Formula & Space group & System & Theory & Remark & Result \\
\hline
CuBiBaS$_{3}$ & Cmcm & - & GGA-PBEsol & doubtful & orientationally averaged effective hole mass (harmonic average) 2.578 m₀ \\
CaCu5-type LaNi5 & P6/mmm & +2.25% shear strain between [0001] and [11-20] & GGA-PBEsol & - & D(E) averaged from about 0.2 eV below to about 0.2 eV above E$_{F}$ 1.063 states/eV per atom; degree of spin polarisation around E$_{F}$ -21.36 %; largest local magnetic moment (spin contribution) 0.306 μB; strain energy 1.517 meV atom⁻¹; shear stress 1.587 GPa \\
CdBaAsF & P4/nmm & -0.75% uniaxial strain parallel to [001] & GGA-PBEsol & doubtful & ε$_{∞}$ (isotropic average) 8.592; directionally averaged long-wavelength refractive index 2.931 \\
Pb$_{5}$Se$_{4}$Te & P$\bar{6}$m2 & - & GW (G0W0@r2SCAN) & - & calculated direct band gap 1.215 eV \\
dolomite MgCaC$_{2}$O$_{6}$ & R$\bar{3}$ & +0.8% uniaxial strain parallel to [11$\bar{2}$0] & GW (G0W0@r2SCAN) & - & calculated direct band gap 9.345 eV \\
V$_{2}$Ba$_{3}$O$_{7}$ & I4/mmm & - & PET-OMat-S (machine-learned potential) & - & volume 14.6 Å3/atom \\
InFe$_{3}$ & Fm$\bar{3}$m & - & SevenNet-l3i5 (machine-learned potential) & - & formation energy per atom 0.18 eV/atom \\
IrSbTe & Pmn2$_{1}$ & - & r²SCAN & doubtful: the gap is so narrow that the bands may be crossed or inverted & calculated direct band gap 1.116 eV \\